r²SCAN on HSE06 geometries predicts that F on O's site next to Ga on Al's site in alpha-Al2O3 (space group R-3c) (charge 0, spin 1/2, about C1 symmetry, nucleus: F with 3 Al at 1.80 to 2.10 Å, part of the defect, 2.29 Å from the atom with the most spin) (remark: this charge is never the stable one; in a test radical the isotropic part was over 25% off the all-electron value) has an isotropic part of the fluorine-19 hyperfine coupling of 1311 MHz and an axial component b of the fluorine-19 hyperfine interaction (A∥ = a_iso + 2b) of 107 MHz.